When an In atom (bonded to 5 O; 2.79 Å from the defect) at an O vacancy holding one H (charge +1; as H on metal; the missing O was bonded to 3 In; nearest metals In at 1.9 Å, In at 2.2 Å, In at 2.8 Å, In at 3.3 Å and In at 3.6 Å) in amorphous mixed oxide of indium, gallium and zinc in the atomic proportions 10:1:1 is calculated with LAK on r2SCAN geometries (remark: such values missed their lab check, which had only other elements; a learned potential made the glass), the ¹¹⁵In quadrupole coupling C_Q (eQV_zz/h) is 310 MHz.
When the gas-phase reaction SiH2Br2 → SiHBr2 + H is calculated with a collision-limit estimate on CCSD(T)//PBE0-D3(BJ) with Lindemann falloff (remark: not checked against measurements), the decadic logarithm of the maximum rate coefficient in s⁻¹ at 300 °C in 100 Pa of N₂ is -19.4.
We ran r2SCAN on interstitial H in amorphous In-Zn oxide (In:Zn = 1:1) (charge -1, with H bonded to Zn at 1.73 Å, In at 1.92 Å, and 2.78 Å from the nearest O) (remark: a learned potential made the glass; this method's wavenumbers just missed their lab check) and found that its maximum harmonic vibrational wavenumber of H is 1422 1/cm and its Bader charge on H is -0.45 e.
When wurtzite Al0.67Sc0.33N with Mg on 2.08% of the cation sites and Hf on 2.08% of the cation sites (stress-free, one quasi-random Al30Sc16HfMgN48 cell) is calculated with PBEsol (remark: not checked against measurements), the lattice parameter a is 3.287 angstrom and the lattice parameter c is 4.968 angstrom.
When a single Al adatom on Ir(111) (unreacted with the surface) is calculated with PBEsol (remark: the same calculation in r2SCAN+rVV10 missed its lab check), the single-atom adsorption strength relative to the gas-phase atom (higher = more strongly bound) is 4.71 eV.
We ran PBEsol on HSE06 geometries on a vacant Zr site in monoclinic zirconium(IV) oxide (space group P2₁/c) (charge -3, spin 1/2, about C1 symmetry, nucleus: Zr with 7 O at 1.96 to 2.32 Å, 4.68 Å from the atom with the most spin) (remark: this charge is never the stable one) and found that its CQ(⁹¹Zr) is -39.7 MHz and its site spin magnetisation (Voronoi-cell integration) is 0.001 electrons.
We ran PBEsol on the bcc Mo(110) / 9 atomic planes of O-terminated monoclinic MoO2(010) / bcc Mo(110) junction (bottom-to-top order, 12:3:12 commensurate interface supercell (surface cells per layer), max. strain 2.8%, layer-to-layer twist of close-packed rows 12°, then 12°) (remark: the same calculation in r2SCAN missed its lab check; an idealized interface; a layer is distorted or partly rebuilt; a lower structure may exist) and found that its interface work of adhesion, MoO₂/top Mo is 2.72 J/m2.
When a C interstitial defect in β-trisilicon tetranitride (charge +3, spin 1/2, about Cs symmetry, nucleus: C with 3 N at 1.41 to 1.43 Å and 2 Si at 2.18 Å, part of the defect and with the most spin) is calculated with r2SCAN on HSE06 geometries (remark: in a test radical the isotropic part was over 25% off the all-electron value), the isotropic ¹³C hyperfine coupling constant is 279 MHz and the ¹³C anisotropic hyperfine parameter b (A∥ = a + 2b) is 65.2 MHz.
We ran HSE06 on interstitial H in the Si₄O₅N₂/Si(001) interface region (distance to interface 1 = 0.5 Å, in a-Si₄O₅N₂, CN(Si) = 1 at q = +1, CN(Si) = 1 at q = -1) (remark: one site in one model; the H stays a proton, with its electrons on the stack's own atoms) and found that its total spin magnetization in charge state 0 is 1 Bohr magnetons, its H–N bond length, the shortest bond of the H atom, in charge state 0 is 1.015 angstrom, its net atomic charge on the H atom from IAO population analysis, charge state 0 is 0.31 e and its maximum on-site spin moment from Hirshfeld partitioning, on Si, charge state 0 is 0.50 Bohr magnetons.
When the fcc Cu(111) / 4 atomic planes of fcc Rh(111) / fcc Cu(111) junction (listed from the bottom up, strained by up to 3.9%, close-packed rows parallel, the two leads aligned) is calculated with RPBE (remark: the same calculation in r2SCAN missed its lab check; an idealized interface), the Rh/upper Cu interface work of adhesion is 2.79 J/m2.
When the reaction Ti(NMe2)4 → C8H23N4Ti* + H* (by C-H scission; Ti(NMe2)4 = tetrakis(dimethylamido)titanium) on pristine Co(0001) (cell footprint 0.84 nm², gas pressure set to 10 Pa) is calculated with transition-state theory on r2SCAN+rVV10 (remark: this method missed its lab check on sticking probabilities; assumes that the H is carried off; crowded by its periodic images; with estimated vibrations), the log10 of the net turnover frequency in s⁻¹ at 150 °C, neglecting competing reactions is 4.2, the log10 of the net turnover frequency in s⁻¹ at 250 °C, neglecting competing reactions is 4.2, the log10 of the net turnover frequency in s⁻¹ at 350 °C, neglecting competing reactions is 4.1 and the log10 of the net turnover frequency in s⁻¹ at 450 °C, neglecting competing reactions is 4.1.
We ran r2SCAN-D4//ωB97X-D3(BJ) on the gas-phase ion-pair formation e⁻ + MoCl3(PMe3) → MoCl3⁻ + PMe3⁺ + e⁻ (remark: not checked against measurements; a ground state's spin is unsure) and found that its 0 K thermochemical limit for the reaction is 6.72 eV.
When a pair made of Cu substituting for Zn and a vacant O site in zincite (zinc monoxide) (charge +2, spin 1/2, about Cs symmetry, nucleus: Cu with 3 O at 1.85 to 1.89 Å, part of the defect and with the most spin) is calculated with PBEsol on HSE06 geometries (remark: not checked against measurements), the CQ(⁶³Cu) is 5.94 MHz.
We ran harmonic transition-state theory on r2SCAN+rVV10//rev-vdW-DF2 on the reaction of adsorbed IrF₆ with adsorbed SiI₃ to give adsorbed IrF₅ and SiFI₃ on silicon-terminated IrSi(011) (lattice constants b < a < c) (remark: the same calculation in rev-vdW-DF2 missed its lab check on barriers; only an estimate, as no saddle converged) and found that its log10 of the forward rate constant in s⁻¹ at 200 °C, per site at unit coverages is -25.3, its log10 of the forward rate constant in s⁻¹ at 300 °C, per site at unit coverages is -18.5, its log10 of the forward rate constant in s⁻¹ at 400 °C, per site at unit coverages is -13.7 and its log10 of the site-normalized backward rate constant in s⁻¹ at unit coverages, 300 °C is -26.3.
When a suspended (111)-oriented film, 3.02 nm in thickness, of cubic cobalt monoaluminide (space group Pm3̄m) (37-atomic-layer slab, Al termination on both surfaces, 300 K, current ∥ [12̄1]) is calculated with PBEsol (remark: not checked against measurements), the ballistic Landauer conductance per unit width at μ − EF = -0.2 eV is 15.8 G₀/nm, the ballistic Landauer conductance per unit width at μ − EF = -0.1 eV is 16.3 G₀/nm, the ballistic Landauer conductance per unit width at μ − EF = +0.1 eV is 16.4 G₀/nm and the ballistic Landauer conductance per unit width at μ − EF = +0.2 eV is 19.9 G₀/nm.
When the gas-phase dipolar dissociation e⁻ + C₆F₁₂O → CF₃CFC(O)CF₂CF₃⁻ + CF₃⁺ + e⁻ (parent molecule: perfluoro(2-methyl-3-pentanone)) is calculated with ωB97M-V//ωB97X-D3(BJ) (remark: not checked against measurements), the 0 K thermochemical limit for the reaction is 9.01 eV.